Computed values

Formula, Functional, Remark, Segregation energy from the same defect in bulk RuAl (negative if bound) [eV]
diffusion of the Ru vacancy along the Σ7 (321)[-111] symmetric tilt grain boundary in CsCl-type RuAl, RPBE, not checked against measurements, -0.90